Computed values

According to rev-vdW-DF2, the band of the symmetric C-H stretch of CH3 bonded to Al and Rh (one mode per cell) at the reacting site after the step AlMe3 → AlMe2* + Me* on bare (111)-oriented Rh (lateral cell size 1.0 nm²) (remark: not checked against measurements; the product may have lower forms) has an IR band intensity per simulation cell (electric field along the surface normal) of 3.4 km/mol.
At the rev-vdW-DF2 level, the band of the umbrella of CH3 bonded to C (one mode per cell) at the reacting site after the step O-H* + Hf(MeCp)2Me(OMe) → O-Hf(MeCp)Me(OMe)* + MeCpH on α-cristobalite SiO2(101) surface with 4.9 single silanol groups per nm² (lateral cell size 1.6 nm²) (remark: not checked against measurements; the product may have lower forms) shows an IR band intensity per simulation cell (electric field along the surface normal) of 0.2 km/mol.
According to rev-vdW-DF2, the band of the Ga-O stretch of O bonded to Ga, Hf, In and Zn (mixed with the Zn-O stretch of O bonded to Ga, Hf, In and Zn; one mode per cell) at the reacting site after the step O-HfCl3* + H2O → O-HfCl2(OH)* + HCl (earlier: HfCl4 binds at O-H and loses Cl as HCl) on amorphous InGaZnO4 with 6.9 OH per nm² (1.2 nm² cell) (remark: not checked against measurements; one small patch, and a learned potential made the glass; other bonds also changed, which the equation doesn't show; the product may have lower forms) has an IR band intensity per simulation cell (electric field along the surface normal) of 1.0 km/mol.
According to DFT (PBEsol), the band of the antisymmetric C-H stretch of CH3 bonded to Si (6 modes per cell) at the reacting site after the step SiMe3(NMe2) → SiMe3* + NMe2* on unpassivated Si(100) reconstructed into asymmetric dimers with p(2×2) periodicity (lateral cell size 1.2 nm²) (remark: not checked against measurements; the product may have lower forms) has an IR band intensity per simulation cell (electric field along the surface normal) of 6.7 km/mol.